Simulation summary

HSE06 run on CaCoPdGe2 (calcium cobalt palladium germanide) (space group I-4m2, no. 119), neutral V(Co), supercell size: 25 atoms finished: near-Fermi-level density of states (DOS, window half-width ≈ 0.4 eV) = 0.369 states/eV per atom, spin polarisation near the Fermi level = 2.81 %, total spin moment ms of the cell = 6.146 Bohr magnetons, highest spin moment of any atom = 1.802 Bohr magnetons